atomistic model 3 of SiO₂ on the (001) surface of silicon, Si atom (bonded to 2 O at 1.65 Å, 1 B at 1.98 Å and 1 Si at 2.41 Å; bonded to the added B; 0.5 Å into the amorphous SiO2 from the interface) at a Si dangling bond (backed by three Si, a centre of the Pb family) with B in place of the Si (charge 0; 1.2 Å into the Si from the interface) in a stack by HSE06 (remark: one small model of the interface) => silicon partial atomic charge (IAO scheme, ground state) 1.18 e
Si₀.₇₅Ge₀.₂₅(110) strained to Si, with nitrided SiO₂ on top, Si atom (bonded to 3 O at 1.62 to 1.63 Å; 0.0 Å from the defect's centre; 6.1 Å into the amorphous SiO2 from the interface) at a Si dangling bond (backed by three O) (charge 0; spin moment 1 μB; 6.1 Å into the amorphous SiO2 from the interface) in a stack by HSE06 (remark: one small model of the interface) => silicon partial atomic charge (IAO scheme, ground state) 1.38 e